Simulation summary

HISS run on CrSCl, freestanding sheet, two layers, turned 180°, Cl over Cl (remark: doubtful) finished: ionization potential = 8.5 eV
HSE06+D3 run on LaFI2, freestanding sheet, two layers, turned 180°, I over La finished: ionization potential = 7.2 eV